Calculated properties

Formula & Space group & Case & measured & Theory & DOS within ~0.4 eV of EF [states/eV per atom] & Highest spin moment of any atom [μB] \\
\hline
manganese(II) telluride & No. 63 & uniaxial strain ∥ [010]: -2.4% & unstrained MnTe (NiAs type, P63/mmc): ordered moment 5 μB (for Mn) & rev-vdW-DF2 & 0.765 & 3.475 \\